## Ti8C3N2 [C2/m], titanium-site niobium (next to 3 C and 1 N), 1 in 16
HISS results
electronic DOS in a window of about ±0.4 eV centered on the Fermi energy: 0.353 states/eV per atom

## Sn4CdTe5 [I4/mmm]
BEEF-vdW results
remark: doubtful: it includes the strain energy of another functional's geometry
formation energy per atom: -0.28 eV per atom

## Ca4Y3ScTe8 [R-3m], neutral Ca-on-Te antisite (next to 3 Ca, 1 Sc and 2 Y), 32-atom cell, from the pure elements
r2SCAN results
formation enthalpy: 5.55 eV

## AlMnLa3S7 [P63], manganese-site zinc, 1 in 4
r2SCAN0 results
remark: not the ground state
calculated largest spacing between adjacent energy levels near the Fermi level: 3.922 eV
calculated E_LUMO − E_HOMO: 3.922 eV
cell spin magnetic moment: 15 μB
max. atomic spin moment m_s: 4.557 μB

## NiCO5 [P1]
r2SCAN results
remark: doubtful: it includes the strain energy of another functional's geometry
formation energy per atom: -0.82 eV per atom

## Ta2Rh5Ni [Pbam], neutral Ni vacancy, 32-atom cell, from the pure elements
HSE06 results
remark: doubtful: it includes the strain energy of another functional's geometry
formation enthalpy: 2.37 eV

## MoFeCa2O6 [P21/c]
PBEsol results
min. internuclear distance: 1.931 angstrom

## HfZr2S3Se3 [R3], sheet, 1 layer
HISS+SOC results
electron effective mass m*: 0.43 m0

## CaCoSb2 [P4/nmm], Au substituting for Co, 1 in 8
r2SCAN results
DOS spin polarization near E_F: -5.72 %
max. atomic spin moment m_s: 1.459 μB

## AlMn5 [Cmmm]
PBEsol+DMFT results
largest persistent d-electron local moment in the paramagnet: 2.644 μB
largest instantaneous d-electron local moment: 3.037 μB

## (110)-oriented NiCoZr2Sb2 surface [I-42d], 4.3 Å film
r2SCAN+rVV10 results
electronic DOS in a window of about ±0.2 eV centered on the Fermi energy: 1.374 states/eV per atom

## HfSn2F8 [C2/m], 2D slab, 1 layer
HSE06 results
remark: doubtful: it includes the strain energy of another functional's geometry
formation energy per atom: -3.06 eV per atom